Calculated properties

ThIrAl (space group #189) by r²SCAN → cell volume per atom 21 Å³/atom
Cr5MoGe2 (space group #115) by GGA-PBEsol → cell volume per atom 12 Å³/atom
FeIr2 (space group #164) by GGA-PBEsol → cell volume per atom 13 Å³/atom
Ag2HgSiS4 (space group #121) by PET-OMAD-S (machine-learned potential) → cell volume per atom 22 Å³/atom
Mg5Y (space group #123) by r²SCAN → cell volume per atom 24 Å³/atom
HfCrFeAl (space group F-43m) by r²SCAN → cell volume per atom 15 Å³/atom
Cr4Co3IrC2 (space group #8) by SevenNet-l3i5 (machine-learned potential) → cell volume per atom 11 Å³/atom
TaTe4Cl (space group #15) by rev-vdW-DF2 → cell volume per atom 29 Å³/atom
Sc4CSe2S (space group I-4m2) by DFT-LDA → cell volume per atom 17 Å³/atom
InGaSbAlAs4 (space group #82) by GGA-PBEsol → cell volume per atom 27 Å³/atom
AgCrTe2 (space group #166) by r²SCAN → cell volume per atom 29 Å³/atom
Sn3SiAs4S4 (space group P1) by r²SCAN+D3(BJ) → cell volume per atom 26 Å³/atom